Calculated properties

a Si dangling bond with two Si back bonds and one O back bond near the Si(001)/Al2O3 interface after H addition (top interface Al2O3/Si(001), no. 1, 0.6 Å on the Si side) was studied in DFT-HSE06 (remark: one site in one model; a lower structure may be missing; this method missed its lab check), where its binding energy (positive = bound) relative to interstitial H located 7.9 Å into the Si, with the Fermi level at the Si valence band maximum equals 1.48 eV, its binding energy relative to interstitial H at a depth of 7.9 Å in the Si (positive if bound) with the Fermi level at Si midgap equals 2.60 eV and its binding energy Eb vs. H_i located 7.9 Å into the Si (EF at the Si CBM, positive = bound) equals 2.31 eV.